Simulation summary

Crystal  Symmetry  System  Method  Share of the equilibrium shape on {136} [%]
ordered HgTe₀.₈S₀.₂  No. 82  face: (1 3 6)  r2SCAN+rVV10  0.0